First-principles data

the aqueous cleavage of the Si-O bond of Si(OSiH3)2(CH3)-OSiH3 (a cluster model of a low-k organosilicate) by H2SO4, 3 further explicit waters, etchant at 1 mol/L, its parts already together, associative path / ωB97M-V/SMD//B3LYP-D4 (remark: this method missed its lab check) / E_elec(RC) rel. to isolated reactants: -39.2 kJ mol⁻¹ / relative electronic energy of TS1 (Si–O formation and H transfer, separated reactants set to zero): 17.5 kJ mol⁻¹ / electronic energy ΔE of the addition intermediate referenced to the free reactants: 9.3 kJ mol⁻¹ / electronic energy ΔEel of the second TS (H transfer with rupture of the Si–O bond) referenced to the infinitely separated reactants: 13.1 kJ mol⁻¹ / relative electronic energy of the product complex (separated reactants set to zero): -34.5 kJ mol⁻¹
F-terminated Si(100)-(2×1) (one F per dimer atom), surface Si atom (bonded to 3 Si, and to O of the adsorbate; 1.4 Å below the adsorbate-free surface's top heavy atom) beside reacted AlMe2(OiPr) (turned into C5H13AlFO (with F from the slab, on Si)), surface coverage 0.85 nm⁻² / r2SCAN+rVV10 (remark: other products may be lower) / Si-Si bond length (min): 2.37 Å / Si-Si bond length (max): 2.44 Å / substrate–adsorbate bond distance d(Si–O): 1.70 Å
gas-phase DEA reaction e⁻ + BrF → Br⁻ + F / CCSD(T)//ωB97X-D3(BJ) (remark: not checked against measurements) / 0 K thermochemical limit for the reaction: -0.77 eV
polar orthorhombic hafnium oxide in Pca21, #29, C_{O}-H_{i} associate, charge -3, at a 4-fold site of O, C1 symmetry, local vibrational mode: the highest of 4 / RPBE at r2SCAN's lattice / ν_harm: 1502 cm⁻¹
monoclinic (P21/c) ZrO2 with Sc on 6.25% of the cation sites, compensating vacancies on 1.56% of the O sites and uncompensated vacancies on 1.56% of the O sites, stress-free, one quasi-random Zr30Sc2O62 cell / GGA-PBEsol (remark: not checked against measurements) / direction-averaged clamped-strain static permittivity: 20.3 / mean electronic dielectric constant: 5.45 / ε_min^S (static, smallest principal value): 17.1 / intermediate principal low-frequency dielectric constant at constant strain, ionic plus electronic: 21.2 / highest principal component of the static clamped-strain permittivity: 22.8
free-standing (101)-cut membrane of rutile-structured GeO2 (P42/mnm) comprising 3 cationic layers, no adsorbates / r2SCAN on r2SCAN+rVV10 geometries (remark: not checked against measurements; it may have no barrier to the lower form; only metastable) / surface energy per unit area (mean of both faces): 1.80 J/m^2 / total energy minus that of the bulk rutile (P42/mnm) phase: 870.1 meV per cation / magnitude of the vacuum potential step across the slab: 0.00 eV
the reaction CH3CH2CHCH2* → CH3CHCHCH2* + H* on Ru(10-11) / RPBE//rev-vdW-DF2 (remark: not checked against measurements) / reaction energy with each species adsorbed separately: -0.37 eV
reaction Ir(EtCp)(chd)* → Ir(chd)* + (EtCp)* on Ir(111) precovered with 1.2 (EtCp) per nm², 1.61 nm² cell, chd: 1,3-cyclohexadiene / optB88-vdW//rev-vdW-DF2 (remark: the same calculation in rev-vdW-DF2 missed its lab check on clean surfaces' barriers; DFT didn't follow the whole path; the saddle is mainly another motion than the bond's breaking; the clean surface's value is doubtful) / transition-state energy relative to that on the clean surface, both referenced to the gas phase: 0.45 eV